Computed values

tetragonal As1 B2 Ir5 Mg2 (space group P4/mbm) by OFR2 => electronic DOS in a window of about ±0.4 eV centered on the Fermi energy 0.258 states/eV per atom
monoclinic intermetallic MoPt4Ni3 (space group C2/m) by PBEsol+DMFT => maximum dynamically screened moment of a d shell in the paramagnetic state 0.336 μ_B, largest instantaneous d-electron local moment 1.800 μ_B